Computed values

When an aluminum-for-gallium substitution in A15 Nb<sub>3</sub>Ga in Pm-3n, cubic (Al doping level: 25%) is calculated with r2SCAN meta-GGA, the a-axis lattice constant is 5.163 Å, the avg. dopant–NN distance (12 neighbors) is 2.886 Å and the ΔV/V (per-atom volumes) is 0.153 %. When a cadmium-for-copper substitution in delafossite CuInO<sub>2</sub> in R-3m, rhombohedral (substitution level 1/7) is calculated with DFT (PBE), the a-axis lattice constant is 3.368 Å, the c lattice constant is 17.81 Å, the avg. dopant–NN distance (2 neighbors) is 2.137 Å and the ΔV/V (per-atom volumes) is 2.293 %.